formula	symmetry	case	method	remark	formation energy [eV]
intermetallic Y6PdBi2	P31m	neutral bismuth vacancy (V_Bi), supercell size: 27 atoms, reference: pure elements	HSE06	doubtful: it includes the strain energy of another functional's geometry	3.59